Calculations on a free-standing (011) film of 16 cation layers cut from monoclinic (P21/c) ZrO2 (bare) with r2SCAN+rVV10 (remark: not checked against measurements) yield an ECN of cation layer 1 from each surface, averaged over the two sides of 5.2, an ECN of cation layer 2 from each surface, averaged over the two sides of 6.4, an ECN of cation layer 3 from each surface, averaged over the two sides of 6.8, an ECN of cation layer 4 from each surface, averaged over the two sides of 6.7, an ECN of cation layer 5 from each surface, averaged over the two sides of 6.8 and an ECN of cation layer 6 from each surface, averaged over the two sides of 6.7.
With r2SCAN+rVV10, we obtain for a vacuum-separated Hf₀.₅Zr₀.₅O₂ (110) slab containing 4 cation planes and constructed from the tetragonal structure (space group P42/nmc) (indices in the a, b, c = 3.6, 3.6, 5.2 Å setting, Hf/Zr alternating plane by plane, after adsorption of 2 H₂O per side per 26 Å² cell) (remark: not checked against measurements) an ECN of cation layer 1 from each surface, averaged over the two sides of 7.6 and an ECN of cation layer 2 from each surface, averaged over the two sides of 6.4.
Calculations on a vacuum-separated HfO₂ (112) slab containing 8 cation planes and constructed from the tetragonal structure (space group P42/nmc) (hkl in the 3.6 × 3.6 × 5.2 Å cell setting, NH-for-O substitution at 1 per 36 Å² on each face) with r2SCAN+rVV10 (remark: not checked against measurements; it may have no barrier to the lower form; only metastable) yield an ECN of cation layer 1 from each surface, averaged over the two sides of 5.4, an ECN of cation layer 2 from each surface, averaged over the two sides of 6.1, an ECN of cation layer 3 from each surface, averaged over the two sides of 7.0 and an ECN of cation layer 4 from each surface, averaged over the two sides of 6.4.